Simulation summary

* reactant-side complex (gas-phase ligand exchange, WF6 + AlI3 → WF5I + AlFI2), singlet: ωB97X-D3(BJ) W-F internuclear distance for the bond broken in going from reactants to products 1.93 Å, Mayer bond order of the W–F bond broken in the reaction 0.71, Al-I internuclear distance for the bond broken in going from reactants to products 2.45 Å, Mayer bond order of the Al–I bond broken in the reaction 1.19, r_W–I (bond formed during the reaction) 4.43 Å, Mayer bond index of the W-I bond that the reaction creates 0.03
* the reactant complex of the gas-phase ligand exchange WOF4 + SiH2Cl2 → WOClF3 + SiH2ClF, singlet: ωB97X-D3(BJ) W-F internuclear distance for the bond broken in going from reactants to products 1.87 Å, Mayer bond order of the W–F bond broken in the reaction 0.93, Si-Cl internuclear distance for the bond broken in going from reactants to products 2.08 Å, Mayer bond order of the Si–Cl bond broken in the reaction 1.00, r_W–Cl (bond formed during the reaction) 2.89 Å, Mayer bond index of the W-Cl bond that the reaction creates 0.22
* transition state for gas-phase ligand exchange between WF6 and Al(CH3)2Cl to give WClF5 and Al(CH3)2F, singlet path, step 2 of 2: ωB97X-V W-F internuclear distance for the bond broken in going from reactants to products 2.76 Å, Mayer bond order of the W–F bond broken in the reaction 0.12, Al-Cl internuclear distance for the bond broken in going from reactants to products 2.70 Å, Mayer bond order of the Al–Cl bond broken in the reaction 0.22, r_W–Cl (bond formed during the reaction) 2.35 Å, Mayer bond index of the W-Cl bond that the reaction creates 0.93
* gaseous WF5(OSiMe3): PBE0-D3(BJ) r(W-F) between the central atom and the ligand 1.848 Å, r(W-O) between the central atom and the ligand 1.807 Å, IAO atomic charge at the W center 2.39 e, central-atom W charge from Bader charge analysis 3.51 e
* transition structure for the gas-phase addition of WF6 to the NHSiH2NHSiH2 ring to form W(NHSiH2NHSiH2F)F5, singlet path; second reactant: a molecular model of a silazane ring of two Si; surface modeled: silicon nitride: ωB97X-D3(BJ) d(W–F) of the breaking bond 2.06 Å, breaking-bond W-F MBO 0.56, d(Si–N) of the breaking bond 1.90 Å, breaking-bond Si-N MBO 0.74, bond-forming W···N distance 2.14 Å, MBO of the forming W–N bond 0.69
* insertion channel of the gas-phase SiH2 + WOF4 reaction leading to WO(SiH2F)F3: ωB97X-D3(BJ) W–F distance in the product (broken bond) 3.49 Å, Mayer bond order (MBO) of the cleaved W–F bond in the product 0.02, interatomic distance R(W-Si) of the newly created bond in the product 2.57 Å, Mayer's bond order for the new tungsten-silicon bond in the reaction product 0.91, interatomic distance R(Si-F) of the newly created bond in the product 1.60 Å, Mayer's bond order for the new silicon-fluorine bond in the reaction product 1.09
* gaseous WFCl⁺, quartet, cation of: chlorofluorotungsten: ωB97X-D3(BJ) distance between the tungsten and fluorine atoms 1.801 Å, distance between the tungsten and chlorine atoms 2.164 Å, θ(Cl–W–F) 148 °
* transition state for gas-phase ligand exchange between WF6 and AlCl3 to give WClF5 and AlCl2F, singlet path, step 1 of 2: ωB97X-D3(BJ) W-F internuclear distance for the bond broken in going from reactants to products 1.97 Å, Mayer bond order of the W–F bond broken in the reaction 0.63, Al-Cl internuclear distance for the bond broken in going from reactants to products 2.12 Å, Mayer bond order of the Al–Cl bond broken in the reaction 1.04, r_W–Cl (bond formed during the reaction) 3.31 Å, Mayer bond index of the W-Cl bond that the reaction creates 0.20
* post-reaction complex of the ligand exchange WOF4 + Zn(C2H5)2 → WO(C2H5)F3 + Zn(C2H5)F in the gas phase, singlet: ωB97X-D3(BJ) W-F internuclear distance for the bond broken in going from reactants to products 2.20 Å, Mayer bond order of the W–F bond broken in the reaction 0.25, Zn-C internuclear distance for the bond broken in going from reactants to products 4.62 Å, Mayer bond order of the Zn–C bond broken in the reaction 0.00, r_W–C (bond formed during the reaction) 2.11 Å, Mayer bond index of the W-C bond that the reaction creates 1.06
* the transition state of the gas-phase reaction WF6 + C6H5OH → W(OC6H5)F5 + HF, singlet path; second reactant: a molecular model of a phenolic hydroxyl; surface modeled: an oxidised carbon mask, or a resist: ωB97X-D3(BJ) d(W–F) of the breaking bond 2.23 Å, breaking-bond W-F MBO 0.45, d(H–O) of the breaking bond 1.28 Å, breaking-bond H-O MBO 0.33, bond-forming W···O distance 2.04 Å, MBO of the forming W–O bond 0.76
* intermediate in the gas-phase ligand-exchange reaction WF6 + BCl3 → WClF5 + BCl2F, singlet, with both the old and the new bonds: ωB97X-D3(BJ) W-F internuclear distance for the bond broken in going from reactants to products 2.19 Å, Mayer bond order of the W–F bond broken in the reaction 0.37, B-Cl internuclear distance for the bond broken in going from reactants to products 1.97 Å, Mayer bond order of the B–Cl bond broken in the reaction 0.76, r_W–Cl (bond formed during the reaction) 2.53 Å, Mayer bond index of the W-Cl bond that the reaction creates 0.64
* product complex of the gas-phase ligand exchange WF6 + Al(N(CH3)2)3 → W(N(CH3)2)F5 + Al(N(CH3)2)2F, singlet: ωB97X-D3(BJ) W-F internuclear distance for the bond broken in going from reactants to products 2.16 Å, Mayer bond order of the W–F bond broken in the reaction 0.42, Al-N internuclear distance for the bond broken in going from reactants to products 3.55 Å, Mayer bond order of the Al–N bond broken in the reaction 0.00, r_W–N (bond formed during the reaction) 1.91 Å, Mayer bond index of the W-N bond that the reaction creates 1.40